Formula & Space group & System & Theory & Remark & Result & expt. \\
\hline
the aqueous cleavage of the Si-O bond of SiF3-OZr(OH)3 (a cluster model of a silicate of Zr) by acid hydrolysis with H3O⁺ & - & 3 further explicit waters, etchant at 1 mol/L, associative path & LC-ωPBE-D3(BJ)/SMD//B3LYP-D4 & this method missed its lab check; includes the metal's uptake of water; the metal may hold too few waters; forms with a further bridge, which can be much lower, were left out & ΔG(separated reactants → reactant complex) at 25 °C -47.3 kJ mol⁻¹; Gibbs energy of activation for TS1 measured from the separated reactants (Si-O formation and H transfer, 25 °C) -12.9 kJ mol⁻¹; Gibbs energy change from the separated reactants to the first intermediate (adduct) at 25 °C -41.7 kJ mol⁻¹; TS2 free energy referenced to the free reactants (H-transfer step, T = 25 °C) 4.4 kJ mol⁻¹; ΔG of the second intermediate vs. separated reactants (adduct, 25 °C) -25.0 kJ mol⁻¹; TS3 free energy vs. free reactants (Si-O bond rupture, 25 °C) -1.1 kJ mol⁻¹ & - \\
reaction Ir(C2H4)2(acac)(g) + 9/4 CH3OH(g) → Ir(s) + 2 CH2CO(g) + 9/4 CO(g) + 5 CH4(g) & - & acac: acetylacetonate & r2SCAN+rVV10//rev-vdW-DF2 & this method missed its lab check, putting depositions too far uphill & ΔE$_{rxn}$ (electronic) 0.98 eV; reaction free energy at 200 °C with each gas at 1 bar -3.86 eV; reaction free energy at 300 °C with each gas at 1 bar -4.73 eV; reaction free energy at 400 °C with each gas at 1 bar -5.60 eV & - \\
otherwise uncovered (110) GaAs at a lateral lattice strain of +1.5% & - & reaction CH3* + H* → CH4(g) (recombinative desorption) at two bonded surface atoms (Ga-CH3 and As-H), surface supercell of 1.39 nm² & r2SCAN+rVV10 & not checked against measurements & reaction energy including product desorption -0.11 eV; reaction energy to the adsorbed products, before desorption -0.30 eV; E$_{des}$ of the gaseous product 0.19 eV & - \\
elemental silicon & - & S substitutional, neutral charge state & HSE06 (partly with r2SCAN force constants) + T-matrix and Boltzmann transport & the same calculation in r2SCAN missed its lab check; rough, as it's largely extrapolated to long waves; rough, as its electronic state depends on the k-points; the force constants are rough & lattice thermal conductivity κ$_L$ (300 K, 1e21 defects/cm³) 19.5 W m-1 K-1 & - \\
gas-phase dissociation CrO2H(NMe2) → CrO2H + NMe2 & - & - & PBE0-D3(BJ)//ωB97X-D3(BJ) & not checked against measurements; the double hybrid and the other functionals disagree & 0 K bond dissociation energy 3.13 eV & - \\
reaction of MoCl$_4$F with HF to form MoCl$_3$F$_2$ and HCl in the gas phase & - & - & r2SCAN-D4//ωB97X-D3(BJ) & the same calculation in ωB97M-V missed its lab check on activation energies & enthalpy of activation at 298 K (doublet pathway, from separated reactants) -5.1 kJ mol⁻¹ & - \\
amorphous InGaZnO$_4$ with a surface OH density of 6.9 nm⁻² & - & reaction O-H* + SiCl4 → O-SiCl3* + HCl (first ligand exchange), simulation cell of area 1.16 nm² & transition-state theory on r2SCAN+rVV10 & this method missed its lab check on barriers; a higher saddle may lie on the way; one patch of a glass that a learned potential made & log10 of the gas-surface reaction rate per available site (s⁻¹) at a reactant partial pressure of 1 Torr and 200 °C 3.6; log10 of the gas-surface reaction rate per available site (s⁻¹) at a reactant partial pressure of 1 Torr and 300 °C 3.2; log10 of the gas-surface reaction rate per available site (s⁻¹) at a reactant partial pressure of 1 Torr and 400 °C 2.9; log10(k/s⁻¹) from the adsorbed state at 100 °C 1.7; log10(k/s⁻¹) from the adsorbed state at 200 °C 4.4; log10(k/s⁻¹) from the adsorbed state at 300 °C 6.1 & - \\
molybdenum monocarbide & P$\bar{6}$m2 & Ga hopping between interstitial positions & RPBE on r2SCAN geometries & not checked against measurements & E$_m$ in the (001) plane 1.19 eV; upper bound on the barrier to 3D long-range migration, E$_m$ 4.21 eV; highest saddle-point energy along the Ga diffusion path relative to bulk Ga 8.34 eV & - \\
BaTiO$_3$ in the perovskite structure with 1 Sr and 1 Zr substituting for Ba and Ti, respectively, per 8 f.u. & - & single SQS realization in space group R3m, no external stress, a ≤ b ≤ c in the pseudocubic frame & DFT (PBEsol) & the same calculation in r2SCAN+rVV10 missed its lab check; the cell is polar, so this may be a frozen ferroelectric's response & soft-mode frequency along the a axis 148 cm^-1; soft-mode frequency (E ∥ b) 148 cm^-1; c-axis soft-mode frequency 148 cm^-1; fraction of the a-axis ionic permittivity due to the soft mode 0.13; fraction of the b-axis ionic permittivity due to the soft mode 0.13; relative weight of the soft mode in the phonon part of the permittivity (E ∥ c) 0.13 & - \\
a-Ga-Zn-O (cation ratio Ga:Zn = 5:1) & - & H atom (of a hydroxyl; nearest O at 0.997 and 1.68 Å; its O has Ga at 2.08 Å (which has 6 O), Zn at 2.08 Å (3 O), Ga at 2.18 Å (5 O)) at interstitial H (charge -1; as a hydroxyl; nearest metals Zn at 2.2 Å, Ga at 2.6 Å, Ga at 2.7 Å, Ga at 2.8 Å and Ga at 2.9 Å) & LAK on r2SCAN geometries & such values missed their lab check, which had only other elements; a learned potential made the glass; metals trap two of the electrons; includes a lasting rearrangement of the glass & ²H quadrupole coupling constant C_Q 0.199 MHz; electric field gradient asymmetry parameter 0.07 & - \\
surface reaction TiF$_4$* + SiCl$_3$* → TiF$_3$* + SiCl$_3$F* on the mixed Si/Ti-terminated C54-TiSi$_2$(131) surface (axes a < b < c) & - & - & harmonic transition-state theory on rev-vdW-DF2 & this method missed its lab check on barriers; further bonds break past the saddle & log10 of the forward rate constant in s⁻¹ at 200 °C, per site at unit coverages -2.1; log10 of the forward rate constant in s⁻¹ at 300 °C, per site at unit coverages 0.5; log10 of the forward rate constant in s⁻¹ at 400 °C, per site at unit coverages 2.3; log10 k$_b$ (s⁻¹ per site, unit coverages) at 300 °C 11.3 & - \\
hexagonal La2O3 & P-3m1 & Bi on La's site, charge +1, spin 1/2, about C3v symmetry, nucleus: La with 7 O at 2.38 to 2.75 Å, 5.32 Å from the atom with the most spin, mean of 3 alike & r2SCAN on HSE06 geometries & this charge is never the stable one; the isotropic part lacks core polarization & ¹³⁹La isotropic hyperfine coupling constant 13.8 MHz; b(¹³⁹La) (A∥ = a$_{iso}$ + 2b) 4.98 MHz & - \\
ditungsten nitride & I4$_1$/amd & freestanding [110]-oriented nanowire, 0.48 nm in diameter,, wire stoichiometry W$_6$N$_3$, 9 atoms in the 1D unit cell & PBEsol on rescaled r2SCAN geometries & not checked against measurements; partly reconstructed from the ideal cut & excess energy with respect to bulk at 0 K 1.808 eV per atom; energy relative to bulk, normalised to the nominal surface area (T = 0 K) 2.89 J/m² & - \\
a-In-Ga-O (cation ratio In:Ga = 3:1) & - & O atom (bonded to 3 In and 1 Ga; 2.97 Å from the defect) at an O vacancy (charge +2; the missing O was bonded to 2 In and 1 Ga; nearest metals In at 2.3 Å, Ga at 2.3 Å, In at 2.4 Å, Ga at 3.2 Å and In at 3.4 Å) & LAK on r2SCAN geometries & such values missed their lab check; a learned potential made the glass; includes a lasting rearrangement of the glass & ¹⁷O quadrupole coupling constant (C_Q) -2.78 MHz & - \\
CH3CHNCH3 adsorbed on Al/Cu-terminated θ-CuAl2(101) & - & - & detailed balance with unit sticking on optB88-vdW//rev-vdW-DF2 & the same calculation in rev-vdW-DF2 missed its lab check on binding energies & log10 of the desorption rate constant in s⁻¹ at 200 °C 3.7; log10 of the desorption rate constant in s⁻¹ at 300 °C 6.3; log10 of the desorption rate constant in s⁻¹ at 400 °C 8.0 & - \\
reaction Co(iPr-dad)2* → Co(iPr-dad)* + iPr-dad* on Co/Si-terminated CoSi(100) precovered with 2.6 CH3 per nm² & - & 1.56 nm² cell, iPr-dad: 1,4-diisopropyl-1,4-diazabutadiene & harmonic transition-state theory on rev-vdW-DF2 & this method missed its lab check on clean surfaces' barriers; any barrier to entering the layer is left out; no saddle, and the path may rise further; may be too fast, as any rise to the separated fragments isn't counted & base-10 logarithm of the reaction probability per incident gas molecule at 300 °C, if not blocked by the layer -9.6 & - \\
gaseous VOF3 & - & name: trifluorooxovanadium & binary-encounter-Bethe (BEB) theory on G0W0 levels//ωB97X-D3(BJ) & not checked against measurements & maximum total EI cross section 7.94 Å²; peak position of the electron-impact ionization cross section 116 eV & - \\
diamond(111), with one H on each top C atom & - & ordered monolayer of the alkene C12H7F17 (C-H* + R-CH=CH2 → C-CH2CH2R*, R = 1H,1H,2H,2H-perfluorodecyl), 2.61 molecules per nm², 1 per cell & rev-vdW-DF2 & this kind of calculation missed its lab check; such tilts were far too large & tail tilt angle θ from the surface normal 46 deg & - \\
reaction HF* → F* + H* on Ru/Si-terminated CsCl-type RuSi(110) precovered with 14.4 F per nm² & - & A = 0.97 nm² & harmonic transition-state theory on rev-vdW-DF2 & this method missed its lab check on clean surfaces' barriers; the surface itself rearranges; the layer rearranges into a lower form than its reference; an adsorbed state may be short-lived; the layer has a lower arrangement that the search missed; counts from the reactant's rearranged layer; the search may have missed a lower arrangement of the layer; may include a further rebuilding of the surface; the layer is metastable & log10 k$_{fwd}$ (s⁻¹) at 200 °C -1.4; log10 k$_{fwd}$ (s⁻¹) at 300 °C 1.1; log10 k$_{fwd}$ (s⁻¹) at 400 °C 2.9 & - \\
cobalt metal & P6$_3$/mmc & (10$\bar{1}$1)-oriented surface, no reconstruction, short-d$_{12}$ terrace termination & RPBE on rescaled PBEsol geometries & not checked against measurements & vacuum work function 4.58 eV & Co (phase not stated): work function 5 eV (typical literature value) \\
a-In–Ga–Zn–O with cation ratio In:Ga:Zn = 1:2:1 & - & Ga atom (bonded to 5 O; to 4 O without the defect; 3.47 Å from the defect) at an O vacancy (charge +2; the missing O was bonded to 2 In, 1 Ga and 1 Zn; nearest metals Ga at 2.1 Å, In at 2.3 Å, Zn at 2.6 Å, In at 3.1 Å and Zn at 3.3 Å) & DFT (r2SCAN) & not checked against measurements; a learned potential made the glass; without the cell's charged background, about 0.2 eV higher per unit of positive charge; with the core hole its sign may differ & initial-state gallium 1s core-electron binding energy minus its mean value in the film without defects -0.05 eV; defect-induced initial-state shift in the Ga 1s binding energy of the same atom -0.27 eV & - \\
monoclinic zirconium(IV) oxide & P2$_1$/c & defect pair of substitutional Ge on the Zr site and substitutional Ge on the Zr site, charge +1, spin 1/2, about Ci symmetry, nucleus: Zr with 7 O at 2.05 to 2.30 Å, 4.52 Å from the atom with the most spin, mean of 2 alike & hybrid DFT (HSE06) & the isotropic part lacks core polarization & anisotropic component (A∥ − A$_{iso}$)/2 of the ⁹¹Zr hyperfine tensor -0.15 MHz & - \\
H$_3$PO$_4$-assisted hydrolysis of the Si–Si bond in the silicon cluster model SiHF$_2$-SiH$_3$ in aqueous solution & - & 3 extra explicit H2O, [etchant] = 1 M, associative pathway & ωB97M-V/SMD//B3LYP-D4 & this method missed its lab check; the change with temperature is unreliable & ΔG‡ at 80 °C (maximum rise in G from the reactants or any prior minimum) 112.2 kJ mol⁻¹; log10 of the reaction rate per bond in 1/s from the Eyring equation at 80 °C with 1 M etchant -3.7; ΔG‡ at 160 °C (maximum rise in G from the reactants or any prior minimum) 128.5 kJ mol⁻¹; log10 of the reaction rate per bond in 1/s from the Eyring equation at 160 °C with 1 M etchant -2.5 & - \\
beta-Ga2O3 & C2/m & Ir on Ga's site, octahedral Ga site, neutral & hybrid DFT (HSE06) & - & minimum principal value of the onsite force-constant tensor Φ$_{ii}$ of the iridium atom 35.1 eV/Å²; on-site force constant of Ir along the intermediate principal axis 43.1 eV/Å²; maximum principal value of the onsite force-constant tensor Φ$_{ii}$ of the iridium atom 45.5 eV/Å² & - \\
gaseous AlH2(vinyl) & - & name: dihydrido(vinyl)aluminium & binary-encounter-Bethe (BEB) theory on G0W0 levels//ωB97X-D3(BJ) & this method missed its lab check & maximum total EI cross section 9.33 Å² & - \\
HfSiO4 & I41/amd & Al on Si's site next to a vacancy of O, in its lowest form at each charge & hybrid DFT (HSE06) & the pair may not be bound; the supercell may bias an open shell's anisotropy; not checked against measurements & ε(0/-1) − E$_{VBM}$ at ΔV/V = -1.5% (hydrostatic) 4.146 eV; ε(0/-1) − E$_{VBM}$ at ΔV/V = +1.5% (hydrostatic) 4.176 eV; (0/-1) charge transition level above the VBM at -2% biaxial strain in the (001) plane 4.133 eV; (0/-1) charge transition level above the VBM at +2% biaxial strain in the (001) plane 4.183 eV; thermodynamic transition level (0/-1) relative to the valence band maximum, uniaxial stress along [100] giving -1% strain, energetically preferred orientation 4.145 eV; thermodynamic transition level (0/-1) relative to the valence band maximum, uniaxial stress along [100] giving +1% strain, energetically preferred orientation 4.167 eV & - \\
a shorted capacitor of wurtzite AlN (0001) between Ti-ended TiN(111) electrodes & - & 8 cation planes thick, rock-salt TiN strained to fit the film, abrupt single-domain model, with 2/3 N added for each outermost cation at its top interface, polarized away from the top interface & PBEsol with a finer k-mesh on r2SCAN+rVV10 geometries & not checked against measurements; an electrode reconstructed; includes any change in the interface's reconstruction & energy change on adding nitrogen to the stoichiometric interface from N$_2$ at 0 K, no correction applied 0.15 eV per N added & - \\
Si$_4$O$_5$N$_2$ glass & - & reaction Si-O + HCl → Si-Cl + H-O of one molecule with one Si-O bond, in the final state after cleaving one typical 1.62 Å bond of a 124° Si–O–Si bridge, attacked Si center with 3 O and 1 N ligands, leaving O linked to 2 Si & r2SCAN+rVV10 & a learned potential made the glass; the attacked bond doesn't fully break & Bader charge on the attacked Si atom 3.17 e; AIM charge on the departing oxygen atom -1.50 e; q$_{Bader}$(Cl of the molecule) -0.74 e; partial charge (Bader) on the transferred H 0.66 e & - \\
a-Ga-Zn-O (cation ratio Ga:Zn = 1:5) & - & Zn atom (bonded to 5 O at 1.94 to 2.32 Å), undefected host, quenched structure no. 3 & LAK on r2SCAN geometries & such values missed their lab check; a learned potential made the glass & C_Q(⁶⁷Zn) -20.5 MHz & - \\
(111)Si/SiO$_2$ structure & - & O dangling bond (backed by one Si) (charge 0; spin moment 1 μB; 4.2 Å into the amorphous SiO2 from the interface; nearest its centre are O at 0.0 Å, Si at 1.6 Å and Si at 1.6 Å) in a stack & PBEsol on HSE06 geometries & atoms' shifts narrowly missed their lab check; one small model of the interface; atoms move off their sites; the defect has rebonded away from its first site & defect-induced initial-state O 1s core-level shift for one atom 2.8 Å from the defect center 0.14 eV; defect-induced initial-state O 1s core-level shift for one atom 3.3 Å from the defect center 0.04 eV; defect-induced initial-state Si 2p core-level shift for one atom 3.4 Å from the defect center 0.01 eV; defect-induced initial-state Si 2p core-level shift for one atom 3.8 Å from the defect center -0.01 eV; defect-induced initial-state O 1s core-level shift for one atom 3.8 Å from the defect center -0.07 eV; defect-induced initial-state O 1s core-level shift for one atom 3.9 Å from the defect center 0.04 eV & - \\
amorphous gallium zinc oxide (1:2 Ga:Zn) with one O replaced by F & - & first shell of the O site before the defect is introduced: Ga at 1.89 Å, Zn at 1.96, 2.01 and 2.02 Å & DD-PBE0 & a learned potential made the glass; not checked against measurements; one site in one model & Fermi level, counted upwards from the conduction band minimum, at which the ion takes two electrons and parts into a neutral O vacancy and a distant ion (charge +1) -0.15 eV & - \\
adlayer of Cp on Rh(100) & - & A = 1.82 nm² & rev-vdW-DF2 & - & work function for an areal density of 0.6 adsorbates per nm² 4.90 eV; average net Bader charge on each adsorbate at 0.6 nm^-2 -0.15 e; work function for an areal density of 1.1 adsorbates per nm² 4.50 eV; average net Bader charge on each adsorbate at 1.1 nm^-2 -0.18 e; work function for an areal density of 1.7 adsorbates per nm² 4.21 eV; average net Bader charge on each adsorbate at 1.7 nm^-2 -0.22 e & - \\